Computed values

At the r2SCAN level, Na₂LiTlI₄ [Cmmm] shows an electron effective mass of 0.41 electron masses. At the HSE06 level, MgYCuAsP [Cm] (remark: doubtful) shows an electron effective mass of 0.45 electron masses. According to PBEsol, Na₂Al₂STeSe₂ [C2] has an electron effective mass of 0.22 electron masses. At the r2SCAN level, NaCdP [F-43m] shows an electron effective mass of 0.05 electron masses.